Computed values

crystal; symmetry; case; method; result
RuCo2Ga3; P4/mmm; -; HSE06; "average DOS within approximately ±0.2 eV of the Fermi level 0.205 states/eV per atom; GH 108.6 GPa; Hill-averaged Young's modulus 277.1 GPa; elastic constant C11 339.5 GPa; elastic constant C12 133.1 GPa; elastic constant C13 140.7 GPa"
β-tungsten diphosphide; -; sheared by +6.75% between the [010] and [100] axes; r2SCAN+SOC; "average DOS within approximately ±0.2 eV of the Fermi level 0.170 states/eV per atom; strain-induced change in total energy 28.55 meV atom⁻¹; shear stress σs 9.114 GPa"
SnGe; C2/m; at 2 GPa; r2SCAN+rVV10; average DOS within approximately ±0.2 eV of the Fermi level 0.009 states/eV per atom
Y3Ru2Ni; P4/mmm; (110) in-plane biaxial strain of +2%; PBEsol; "average DOS within approximately ±0.2 eV of the Fermi level 0.453 states/eV per atom; strain-induced change in total energy 7.797 meV atom⁻¹; mean in-plane stress (negative in compression) 3.176 GPa"